Simulation summary

formula & system & theory & remark & result \\
\hline
a Ge dangling bond (backed by two Si and one Ge) near the interface of SiO2 on relaxed Si0.25Ge0.75(001) & 0.9 Å into the Si0.25Ge0.75 from interface 1, total charge 0, reaction: Ge-H + HF → Ge-F + H2 & DFT-HSE06 & one path at one site in one model; an end point may not be fully relaxed; not checked against measurements & energy of the initial state relative to the neutral passivated site alone and HF in the gas -0.10 eV; energy of the transition state relative to the neutral passivated site alone and HF in the gas 1.76 eV; energy of the final state relative to the neutral passivated site alone and HF in the gas 0.79 eV; reaction energy from separated reactants to separated products -0.18 eV \\
Si dangling bond backed by two O and one Si near the SiO$_2$/Si(111) interface & 1.4 Å into the amorphous SiO2 from interface 1, total charge 0, reaction: Si-H + HF → Si-F + H2 & HISS & one path at one site in one model; an end point may not be fully relaxed; not checked against measurements & energy of the initial state relative to the neutral passivated site alone and HF in the gas 0.02 eV; energy of the transition state relative to the neutral passivated site alone and HF in the gas 1.19 eV; reaction energy from separated reactants to separated products -1.36 eV \\